PET-MAD-S 1.6 (machine-learned potential) run on RhAuCd4 [P4/mmm] finished: Hill-averaged shear modulus GH = 10.26 GPa, polycrystalline Young's modulus (Hill) = 29.41 GPa, C11 = 83.69 GPa, C12 = 69.62 GPa, C13 = 66.20 GPa, C33 = 86.09 GPa
SevenNet-l3i5 (machine-learned potential) run on Ca2AgO3 [C2/m] finished: Hill-averaged shear modulus GH = 45.88 GPa, polycrystalline Young's modulus (Hill) = 116.3 GPa, Poisson's ratio from the Hill-averaged bulk and shear moduli = 0.268, longitudinal sound velocity vl (polycrystalline) = 5.578 km s⁻¹, polycrystalline transverse sound velocity = 3.141 km s⁻¹, Debye temperature ΘD from the average sound velocity = 431.2 K
PET-OMat-S (machine-learned potential) run on ordered TiFe2Al0.5Ga0.5 [Pmma], 2 + 2 superlattice finished: Hill-averaged shear modulus GH = 87.76 GPa, polycrystalline Young's modulus (Hill) = 220.4 GPa, Poisson's ratio from the Hill-averaged bulk and shear moduli = 0.255, longitudinal sound velocity vl (polycrystalline) = 6.218 km s⁻¹, polycrystalline transverse sound velocity = 3.564 km s⁻¹, Debye temperature ΘD from the average sound velocity = 508.0 K
DFT-PBEsol run on ordered CaSn2Se1.5S1.5 [P2/c], 2 + 2 superlattice finished: Hill-averaged shear modulus GH = 30.94 GPa, polycrystalline Young's modulus (Hill) = 78.68 GPa, Poisson's ratio from the Hill-averaged bulk and shear moduli = 0.271, longitudinal sound velocity vl (polycrystalline) = 4.482 km s⁻¹, polycrystalline transverse sound velocity = 2.511 km s⁻¹, Debye temperature ΘD from the average sound velocity = 284.4 K